Simulation summary

With PBEsol on HSE06 geometries, we obtain for Zn(Si) in β-silicon nitride (charge -1, spin 1/2, about Cs symmetry, nucleus: Si with 4 N at 1.73 to 1.74 Å, 3.33 Å from the atom with the most spin, mean of 2 alike) an integrated spin magnetization in the atom's Voronoi volume of 0.001 electrons.
Calculations on the band of the antisymmetric C-H stretch of CH3 bonded to N (2 modes per cell) at the reacting site after the step Ge-H* + SiMe3(NMe2) → Ge-NMe2* + SiHMe3 on Ge(100)-(2×1), with one H on each dimer atom (1.3 nm² cell) with rev-vdW-DF2 (remark: the product may have lower forms) yield an intensity-weighted ⟨ν̃_harm⟩ of 2980 cm-1.